DFT results

DFT (r2SCAN) predicts that Al₂GeSe (space group I4̄2d, No. 122) has a magnitude of e²qQ/h at the Ge site of 3.05 MHz, a position of the highest-frequency peak in the germanium NQR spectrum of 0.509 MHz, a principal EFG component V_zz at the Se site of 1.07 ×10²¹ V/m² and a η_Q(Se) of 0.00. r²SCAN+rVV10 gives AgMo6Te6 (space group C2/m) an elastic stiffness C44 of 4.8 GPa, an elastic stiffness C55 of 17.8 GPa, an elastic stiffness C66 of 12.1 GPa, an elastic stiffness C15 of 6.9 GPa, an elastic stiffness C25 of 1.9 GPa and an elastic stiffness C35 of 8.7 GPa. r²SCAN with spin–orbit coupling gives Ba3WO6 (space group Fm-3m) a valence-band spin-splitting energy of 0.00 meV, a valence-band spin-splitting coefficient α of 0.00 eV Å, a spin splitting Δ_CB of 0.00 meV and a conduction band spin splitting parameter α_c of 0.00 eV Å. DFT (r2SCAN) gives Nb3MnFe8 (space group R3m) a principal EFG component V_zz at the Mn site of 0.23 ×10²¹ V/m², a η_Q(Mn) of 0.00, a magnitude of e²qQ/h at the Mn site of 1.83 MHz and a position of the highest-frequency peak in the manganese NQR spectrum of 0.550 MHz. DFT (r2SCAN) gives Hf4Fe3Cu (space group P4/mmm) a density of states at the Fermi energy including spin-orbit interaction of 0.55 per eV per atom and a cohesive energy including spin-orbit coupling of 5.37 eV/atom. DFT (r2SCAN) predicts that Li₃InN₂ (space group Ia3̄, No. 206) has a computed VBM–CBM gap of 1.65 eV. DFT (r2SCAN) gives PaPuVO₆ (space group P3̄1c, No. 163) a computed smallest direct band-gap energy E_g,dir of 0.23 eV and a computed E_g (with SOC) of 0.29 eV. r²SCAN+rVV10 gives Ag₂BeSnSe₄ (space group I4̄, No. 82) an elastic stiffness C16 of -0.4 GPa. DFT (r2SCAN) gives Pu₃Au₄Zn₂ (space group C2/m, No. 12) an enthalpy of formation of -0.61 eV/atom. r²SCAN+rVV10 shifted to the HSE06 gap predicts that RbSnAs (space group P6₃mc, No. 186) has a n_⊥c (λ = 589 nm) of 4.03 and an index of refraction for c-polarized light (589 nm) of 2.85. hybrid DFT (HSE06) gives Na₃Cr₃SnO₈ (space group R3̄m, No. 166) a computed VBM–CBM gap of 4.71 eV. DFT (r2SCAN) predicts that Eu₂GaO₃F (space group P4/nmm, No. 129) has a reflectivity for light of wavelength 450 nm of 10 %, a reflectivity for light of wavelength 550 nm of 16 %, a reflectivity for light of wavelength 633 nm of 18 % and a reflectivity for light of wavelength 650 nm of 18 %.